compound  symmetry  system  functional  remark  result
gamma-gallium selenide  -  rhenium-for-gallium substitution (ReGa) (site 2 of 2), 12.5% Re-doped  LAK  doubtful: the moment doesn't fit the electron count, so bands are partly filled on this k-mesh  net spin moment of the cell 1.658 μB; largest spin moment on one atom 1.381 μB
MoGeSi  #123  -  PBEsol  -  bulk modulus 199 GPa
Hf-Zr-Co compound Hf2ZrCo3  #123  (110)-oriented surface, 8.8 Å thick layer  r2SCAN  doubtful  magnetic moment 0.25 μB per atom
CaAuInGa  C2/m  (100) surface, 5.2 Å film  BEEF-vdW  doubtful: it includes the strain energy of another functional's geometry  surface energy 0.71 J/m²
CaMg2Tl4Al2  C2/m  -  r2SCAN  -  reflectance at 589 nm 74.48 %; refractive index at 589 nm 2.252; extinction coefficient at 589 nm 4.971; refractive index at 193 nm 0.322; extinction coefficient at 193 nm 1.802
YClBr2  #12  nanosheet, 1 layer thick  r²SCAN+D3(BJ)  -  ionization energy 7.96 eV
Sn2Pt3S3Se7  #156  -  LDA  -  density of states within about 0.4 eV of the Fermi level 0.150 states/eV per atom
NbCo2Te3  P21/m  sheet, 1 layer  HSEsol  doubtful: differences from other cells or methods may come from unequal k-meshes, smearings or other settings  spin polarisation near the Fermi level 9.38 %